Within GGA-PBEsol, NiAs-type nickel polonide(10-10) surface (14.4 Å thick layer) is found to have an E_surf of 0.69 J/m^2.

Within rMS-RPBEl, Mg1 Pt2 Sr1 Zn1(100) surface (I-4m2, #119) (8.3 Å thick layer) is found to have an electronic density of states near the Fermi level (within about 0.2 eV) of 0.501 states/eV per atom.